DFT results

PET-OMat-S (machine-learned potential) run on Na3Sr3P2Sb (P-62m) finished: formation energy = -0.79 eV per atom
MACE-MPA-0 (machine-learned potential) run on intermetallic SrLaAu2Ga2 (P-3m1) finished: cell volume per atom = 24.9 Å^3/atom
MACE-MPA-0 (machine-learned potential) run on Pb3Sc4O9 (R-3) finished: second-order elastic constant C44 = 41.88 GPa, Voigt-Reuss-Hill Poisson ratio ν_VRH = 0.304, speed of sound (longitudinal, polycrystalline) = 5.357 km/s, transverse acoustic velocity vT in polycrystalline form = 2.844 km/s, Debye temperature from elastic wave velocities = 390.4 K
optB88-vdW run on Ga2SSe2 (Cc) (remark: doubtful: it includes the strain energy of another functional's geometry) finished: formation energy = -0.65 eV per atom
OFR2 run on intermetallic Pt2AuZn3 (P4/mmm) finished: calculated band gap = 0.00 eV
HSE06+D3 run on Al2S2ClBr (Cm) (remark: without LO-TO splitting) finished: highest Γ-point phonon frequency = 572 1/cm
HSE12s run on Al6AsP3Sb2 (P1) finished: calculated Eg^dir = 1.334 eV
r²SCAN+D4 run on Mg2BeHgZn2S6 (C2) finished: calculated band gap = 2.46 eV
DFT (r2SCAN) run on InGa5B2Sb8 (R3m), -2% uniaxial strain along [11-20] finished: strain energy Es = 3.182 meV/atom, σ_uniaxial (tensile > 0) = -1.920 GPa
PBEsol+DMFT run on Ti2Ag4Ni2B (titanium silver nickel boride) (I4/mmm), on the lattice of Ti2Rh4Ni2B finished: maximum long-time d-shell magnetic moment in the paramagnetic phase = 0.783 μB, largest instantaneous d-shell moment m_inst = 1.804 μB, mass enhancement factor = 1.531
TASK run on InGaAlP3 (indium gallium aluminum phosphide) (P3m1) finished: reciprocal of the direction-averaged inverse hole effective mass = 0.303 m_e
hybrid DFT (HSE06) run on InAl3BiAs3 (Pm) finished: frequency of the lowest Γ-point optical mode (negative values denote imaginary frequencies) = 42.30 1/cm